DFT results

We ran MACE-MPA-0+D3(BJ) (machine-learned potential) on platinum-site bismuth (BiPt) in Zr₂PtS₆ (No. 164) (1 of 4 replaced) and found that its substitution energy is 0.9 eV.
We ran r²SCAN on PdAl₃ (No. 62) and found that its lattice constant a is 6.586 Å, its lattice constant b is 7.885 Å and its lattice constant c is 4.994 Å.
We ran r2SCAN+D3(BJ) on a two-dimensional crystal of InGa₂TeSe₂ (No. 8) (2-layer) (remark: doubtful) and found that its ionization potential is 5.3 eV.
We ran r²SCAN on a neutral Ga vacancy (site 3 of 4) in Ga4Al3AsSb6 (P1) (42-atom cell, from the pure elements) and found that its defect formation energy is 2.6 eV.
When the AcZnPO(100) surface (No. 129) (14.3 Å thin film) is calculated with r2SCAN+D3(BJ), the ionization potential is 3.8 eV.
We ran r²SCAN on Pb substituting for Al (site 1 of 2) in In3Al2P5 (Cm) (1 in 6) (remark: doubtful) and found that its net spin moment of the cell is 0.250 μB and its largest spin moment on one atom is 0.029 μB.
When Ag₄SnSb (No. 123) is calculated with HSE, the density of states within about 0.2 eV of the Fermi level is 0.308 states/eV per atom.
We ran MVS on the neutral aluminum self-interstitial (Alᵢ) in GaAlS₃ (No. 155) (supercell size: 70 atoms) and found that its computed widest gap near the Fermi level is 1.956 eV and its computed gap between filled and empty levels is 0.000 eV.
We ran GGA-PBEsol on Ni₂Sn₂Sb (No. 2) and found that its density of states within about 0.4 eV of the Fermi level is 0.455 states/eV per atom.
When HfCrCo (No. 38) is calculated with optB88-vdW, the density of states within about 0.4 eV of the Fermi level is 1.143 states/eV per atom.
When the (11-20) surface of Ta2NbCN2 (P3m1) (4.4 Å film) is calculated with r2SCAN+SOC (remark: doubtful: it includes the strain energy of another functional's geometry), the surface energy is 3.2 J/m².
We ran r²SCAN on Sc₂Ga₈Al (No. 123) and found that its density of states within about 0.4 eV of the Fermi level is 0.334 states/eV per atom.
When CaAuIn (No. 62) is calculated with r2SCAN+rVV10, the density of states within about 0.4 eV of the Fermi level is 0.415 states/eV per atom.
When a neutral W vacancy in WPdNi4 (F-43m) (24-atom cell) is calculated with HSE12, the density of states within about 0.4 eV of the Fermi level is 0.483 states/eV per atom.
When lead-site gallium (GaPb) in β-lead(IV) oxide (No. 136) (1 of 8 replaced) is calculated with r²SCAN, the computed gap between filled and empty levels is 0.000 eV.
When the (100) surface of SrRhCoSi2 (I-4m2) (8.0 Å film) is calculated with HISS (remark: doubtful: it includes the strain energy of another functional's geometry), the surface energy is 1.6 J/m².
We ran EAM (force field) on FeCo₃Pd₂ (No. 156) and found that its lowest optical phonon at the zone centre (negative if imaginary) is 51.59 cm⁻¹.
We ran r²SCAN on the SrAuAg₂(112̄0) surface (No. 160) (4.7 Å thin film) and found that its surface energy is 0.8 J/m².
We ran PET-OMat-S (machine-learned potential) on Hf₇ZrFe₂Ni₂As₄ (No. 8) and found that its bulk modulus is 143 GPa.
When the (100) surface of Zr2Co2Sn (Cmmm) (7.7 Å film) is calculated with HSE, the density of states within about 0.2 eV of the Fermi level is 0.461 states/eV per atom.
When the (010) surface of Ca2Ni (Pnma) (9.9 Å film) is calculated with r²SCAN, the surface energy is 0.8 J/m².
We ran r2SCAN+SOC on a neutral gold-on-iridium antisite defect (AuIr) (site 1 of 3) in Ir₅AuZn₆ (No. 71) (supercell size: 24 atoms) and found that its density of states within about 0.4 eV of the Fermi level is 0.385 states/eV per atom.
We ran DD-r2SCANH on HfSnO₄ (No. 119) and found that its computed widest gap near the Fermi level is 5.941 eV and its computed gap between filled and empty levels is 5.941 eV.
When SnGe₇SeTe₇ (No. 1) is calculated with LDA, the computed gap between filled and empty levels is 0.043 eV.